With r2SCAN+D4, we obtain for LiSbS₂ (Pnma) a formation enthalpy of -0.79 eV atom⁻¹.
With r²SCAN, we obtain for Os₂Re₂ZrY (P3m1) a formation enthalpy of -0.35 eV atom⁻¹.
With r²SCAN, we obtain for Al3W4N8 (P63/mmc) a formation enthalpy of -0.87 eV atom⁻¹.
Calculations on Ba₃O₂Te (Immm) with r2SCAN+rVV10 yield a formation enthalpy of -2.60 eV atom⁻¹.